Relaxed structures from a DFT study of CHCHCCHCH adsorbed on Al-terminated NiAl(100)

They can include metastable forms and reference structures, such as a clean host or a free molecule. Learned potentials proposed many of the starting structures, and made any amorphous part.

A slab (Al48C5H4Ni36), relaxed in rev-vdW-DF2 with the first 48 atoms held:
93
Lattice="10.3862 0 0 -3.9947 9.5872 0 0 0 25" pbc="T T F"
Al 1.997 0.4 6
Al 5.992 1.198 6
Al -0.399 1.997 6
Al 3.595 2.796 6
Al 7.59 3.595 6
Al 1.198 4.394 6
Al 5.193 5.193 6
Al -1.198 5.992 6
Al 2.796 6.791 6
Al 6.791 7.59 6
Al 0.399 8.389 6
Al 4.394 9.188 6
Ni 0 0 7.44
Ni 3.995 0.799 7.44
Ni 7.989 1.598 7.44
Ni 1.598 2.397 7.44
Ni 5.593 3.196 7.44
Ni -0.799 3.995 7.44
Ni 3.196 4.794 7.44
Ni 7.19 5.593 7.44
Ni 0.799 6.392 7.44
Ni 4.794 7.19 7.44
Ni -1.598 7.989 7.44
Ni 2.397 8.788 7.44
Al 1.997 0.4 8.881
Al 5.992 1.198 8.881
Al -0.399 1.997 8.881
Al 3.595 2.796 8.881
Al 7.59 3.595 8.881
Al 1.198 4.394 8.881
Al 5.193 5.193 8.881
Al -1.198 5.992 8.881
Al 2.796 6.791 8.881
Al 6.791 7.59 8.881
Al 0.399 8.389 8.881
Al 4.394 9.188 8.881
Ni 0 0 10.321
Ni 3.995 0.799 10.321
Ni 7.989 1.598 10.321
Ni 1.598 2.397 10.321
Ni 5.593 3.196 10.321
Ni -0.799 3.995 10.321
Ni 3.196 4.794 10.321
Ni 7.19 5.593 10.321
Ni 0.799 6.392 10.321
Ni 4.794 7.19 10.321
Ni -1.598 7.989 10.321
Ni 2.397 8.788 10.321
Al 6.802 7.607 11.736
Al 1.974 0.364 11.775
Al 5.998 1.227 11.792
Al -0.404 1.967 11.791
Al 3.62 2.833 11.773
Al 7.606 3.541 11.775
Al 1.223 4.411 11.792
Al 5.18 5.173 11.755
Al -1.141 5.996 11.768
Al 2.74 6.785 11.775
Al 0.373 8.373 11.792
Al 4.376 9.242 11.768
Ni 7.238 5.561 13.031
Ni 4.746 7.222 13.031
Ni 3.952 0.831 13.167
Ni 1.644 2.369 13.166
Ni -0.774 3.97 13.181
Ni 2.365 8.801 13.181
Ni 5.679 3.234 13.357
Ni 3.198 4.888 13.356
Ni -1.605 7.898 13.353
Ni 6.31 9.545 13.352
Ni 7.991 1.608 13.452
Ni 0.808 6.397 13.452
Al 6.722 7.485 14.501
Al 1.981 0.374 14.593
Al 5.917 1.174 14.637
Al -0.324 2.012 14.644
Al 3.61 2.818 14.586
Al 1.205 4.315 14.637
Al 5.245 5.27 14.557
Al 0.385 8.464 14.644
Al 7.649 3.673 14.726
Al -1.252 5.895 14.67
Al 2.846 6.875 14.727
Al 4.326 9.101 14.669
C 5.952 6.33 16.153
C 8.078 4.944 16.295
C 3.855 7.76 16.295
C 7.137 5.861 16.813
C 5.063 7.245 16.813
H -1.556 4.628 17.033
H 3.274 8.335 17.033
H 7.325 6.27 17.823
H 5.369 7.576 17.822

A slab (Al48C5H4Ni36), relaxed in rev-vdW-DF2 with the first 48 atoms held:
93
Lattice="10.3862 0 0 -3.9947 9.5872 0 0 0 25" pbc="T T F"
Al 1.997 0.4 6
Al 5.992 1.198 6
Al -0.399 1.997 6
Al 3.595 2.796 6
Al 7.59 3.595 6
Al 1.198 4.394 6
Al 5.193 5.193 6
Al -1.198 5.992 6
Al 2.796 6.791 6
Al 6.791 7.59 6
Al 0.399 8.389 6
Al 4.394 9.188 6
Ni 0 0 7.44
Ni 3.995 0.799 7.44
Ni 7.989 1.598 7.44
Ni 1.598 2.397 7.44
Ni 5.593 3.196 7.44
Ni -0.799 3.995 7.44
Ni 3.196 4.794 7.44
Ni 7.19 5.593 7.44
Ni 0.799 6.392 7.44
Ni 4.794 7.19 7.44
Ni -1.598 7.989 7.44
Ni 2.397 8.788 7.44
Al 1.997 0.4 8.881
Al 5.992 1.198 8.881
Al -0.399 1.997 8.881
Al 3.595 2.796 8.881
Al 7.59 3.595 8.881
Al 1.198 4.394 8.881
Al 5.193 5.193 8.881
Al -1.198 5.992 8.881
Al 2.796 6.791 8.881
Al 6.791 7.59 8.881
Al 0.399 8.389 8.881
Al 4.394 9.188 8.881
Ni 0 0 10.321
Ni 3.995 0.799 10.321
Ni 7.989 1.598 10.321
Ni 1.598 2.397 10.321
Ni 5.593 3.196 10.321
Ni -0.799 3.995 10.321
Ni 3.196 4.794 10.321
Ni 7.19 5.593 10.321
Ni 0.799 6.392 10.321
Ni 4.794 7.19 10.321
Ni -1.598 7.989 10.321
Ni 2.397 8.788 10.321
Al 4.442 9.162 11.722
Al 2.046 0.418 11.824
Al 5.966 1.216 11.751
Al -0.359 2 11.761
Al 3.541 2.778 11.819
Al 7.572 3.605 11.75
Al 1.155 4.38 11.793
Al 5.164 5.178 11.76
Al -1.203 5.992 11.793
Al 2.798 6.781 11.765
Al 6.829 7.597 11.792
Al 0.393 8.419 11.775
Ni 8.018 1.578 13.027
Ni 2.434 8.825 13.062
Ni 5.556 3.185 13.159
Ni 7.161 5.553 13.245
Ni 0.82 6.453 13.189
Ni 4.781 7.125 13.236
Ni 0.066 0.059 13.268
Ni -0.915 3.881 13.298
Ni 3.058 4.809 13.296
Ni 1.457 2.433 13.412
Ni -1.447 8.028 13.363
Ni 4.211 0.771 13.499
Al 4.448 9.101 14.46
Al 2.055 0.431 14.639
Al 3.585 2.821 14.614
Al 1.06 4.449 14.637
Al 5.13 5.158 14.586
Al -1.172 5.976 14.589
Al 6.839 7.585 14.566
Al 7.501 3.658 14.694
Al 2.792 6.813 14.712
Al 6.232 1.26 14.773
Al 0.61 8.362 14.798
Al -0.606 1.908 14.856
C 7.785 0.068 16.194
C 7.232 2.423 16.18
C 2.01 7.859 16.285
C 8.386 1.446 16.473
C 2.763 8.994 16.844
H 6.626 2.697 17.061
H 1.508 7.258 17.06
H 8.829 1.558 17.479
H 2.437 9.348 17.839
